r²SCAN+D3(BJ) run on ScTeS2 (space group P21/m) (remark: doubtful) finished: density of states within about 0.4 eV of the Fermi level = 0.185 states/eV per atom
DFT (PBEsol) run on YNi2In (space group R-3m, No. 166) finished: volume = 17.2 Å³ per atom
r2SCAN meta-GGA run on In7As5Sb2 (space group Immm, No. 71), neutral indium vacancy (V_In) (site 2 of 4), periodic cell with 28 atoms finished: mean outward shift of the defect site's first shell of neighbours = 0.144 Å, largest shift of a host atom = 0.257 Å
vdW-DF2 run on K2H2MnOF5 (space group P21/m, No. 11) (remark: not the ground state; doubtful) finished: computed widest gap near the Fermi level = 0.680 eV
r²SCAN-L run on MgScNi (space group P4/mmm, No. 123) finished: density of states within about 0.4 eV of the Fermi level = 0.648 states/eV per atom
r2SCAN meta-GGA run on In2Al4P5Sb (space group P3m1, No. 156), neutral aluminum vacancy (V_Al) (site 4 of 4), periodic cell with 36 atoms finished: mean outward shift of the defect site's first shell of neighbours = 0.071 Å, largest shift of a host atom = 0.131 Å
DFT (PBEsol) run on Mn3Ga2Al2 (space group C2/m, No. 12), (100) face, 8.1 Å thick film finished: density of states within about 0.2 eV of the Fermi level = 0.651 states/eV per atom, spin polarisation near the Fermi level = -1.10 %, largest spin moment on one atom = 3.067 μB
GAM run on YbZnPb (space group P63mc), (10-10) surface, 12.2 Å film finished: work function = 3.96 eV